Computed values

compound	theory	remark	binding energy to the surface (negative if bound) [eV]	reaction energy of formation from gaseous CH4 and gaseous H2 [eV]
C2H6* on Si-terminated NiSi2(111)	optB88-vdW//rev-vdW-DF2	the same calculation in rev-vdW-DF2 missed its lab check	-0.26	0.45